DFT results

HgZnSeTe in Pmn21 (uniaxially strained by -0.5% along [100]) was studied in r²SCAN, where its lattice constant a equals 4.277 Å, its unit cell dimension b equals 8.748 Å, its c-axis lattice parameter equals 6.096 Å, its density ρ equals 6.880 g/cc, its mean nearest-neighbour distance equals 2.570 Å and its minimum distance from Hg to its nearest neighbors equals 2.687 Å.
TiAu2 in I4/mmm (ε_biax = +1.5% in the (110) plane) was studied in GGA-PBEsol, where its lattice constant a equals 3.433 Å, its c-axis lattice parameter equals 8.627 Å, its density ρ equals 14.44 g/cc, its mean nearest-neighbour distance equals 2.785 Å, its minimum distance from Ti to its nearest neighbors equals 2.785 Å and its longest Ti–neighbour distance in the first coordination sphere equals 2.897 Å. Measurements on unstrained TiAu2 (I4/mmm) find a = 3.43 Å.
Mg2LaSmCu4 in P-6m2 (uniaxially strained by +0.5% along [0001]) was studied in GGA-PBEsol, where its lattice constant a equals 4.561 Å, its c-axis lattice parameter equals 8.682 Å, its density ρ equals 6.286 g/cc, its mean nearest-neighbour distance equals 2.759 Å, its minimum distance from Sm to its nearest neighbors equals 2.836 Å and its longest Sm–neighbour distance in the first coordination sphere equals 3.365 Å.
Within r²SCAN, LaBiS in P4/nmm (-1.6% biaxial strain in the (001) plane) is found to have a lattice constant a of 4.229 Å, a c-axis lattice parameter of 9.204 Å, a density ρ of 7.667 g/cc, a mean nearest-neighbour distance of 2.927 Å, a minimum distance from Bi to its nearest neighbors of 2.990 Å and a longest Bi–neighbour distance in the first coordination sphere of 2.990 Å.
Ni3AlGa2 in P4/mmm (at 2.5 GPa) was studied in r²SCAN, where its lattice constant a equals 2.868 Å, its c-axis lattice parameter equals 8.531 Å, its density ρ equals 8.106 g/cc, its mean nearest-neighbour distance equals 2.474 Å and its mean Ga-site bond distance (CN = 8) equals 2.480 Å.
Within r²SCAN, Ca2CdZnSe4 in Fmm2 is found to have a lattice constant a of 8.734 Å, a unit cell dimension b of 8.740 Å, a c-axis lattice parameter of 12.69 Å, a density ρ of 3.937 g/cc and a mean nearest-neighbour distance of 2.597 Å.
Within r²SCAN, HgZn3S3Te in P3m1 is found to have a lattice constant a of 4.026 Å, a c-axis lattice parameter of 13.29 Å, a density ρ of 5.522 g/cc and a mean nearest-neighbour distance of 2.405 Å.
Hg4SrAs2 in R-3m (uniaxially strained by -2.4% along [11-20]) was studied in r²SCAN, where its lattice constant a equals 5.071 Å, its c-axis lattice parameter equals 24.58 Å, its density ρ equals 9.680 g/cc, its mean nearest-neighbour distance equals 2.925 Å, its minimum distance from As to its nearest neighbors equals 2.838 Å and its longest As–neighbour distance in the first coordination sphere equals 3.620 Å.